DFT results

| crystal | case | functional | remark | result |
|---|---|---|---|---|
| reaction Al(N(CH3)2)2(MeCp)* → Al(N(CH3)2)(MeCp)* + N(CH3)2* on Al-terminated D023-ZrAl3(110) | - | rev-vdW-DF2 | - | Al-N distance in the transition state (breaking bond) 2.89 Å; magnitude of the transition state's imaginary frequency (rigid slab) 110 cm-1; net Bader charge on the adsorbate in the transition state -1.39 e; zero-point correction to the forward barrier -0.05 eV |
| the reaction Al(N(CH3)2)2(iPr-amd)* → Al(N(CH3)2)2* + iPr-amd* on Al/Cu-terminated η2-CuAl(001) (axes b < c < a) | iPr-amd: N,N'-diisopropylacetamidinate | rev-vdW-DF2 | DFT didn't follow the whole path | Al-N distance in the transition state (breaking bond) 2.51 Å; magnitude of the transition state's imaginary frequency (rigid slab) 127 cm-1; net Bader charge on the adsorbate in the transition state -0.90 e; zero-point correction to the forward barrier -0.03 eV |
| reaction Al(CH3CH(CH2)CH3)(iPr-amd)* → Al(CH3CH(CH2)CH3)* + iPr-amd* on Al-terminated NiAl(100) | iPr-amd: N,N'-diisopropylacetamidinate | rev-vdW-DF2 | DFT didn't follow the whole path | Al-N distance in the transition state (breaking bond) 3.12 Å; magnitude of the transition state's imaginary frequency (rigid slab) 60 cm-1; zero-point correction to the forward barrier -0.05 eV |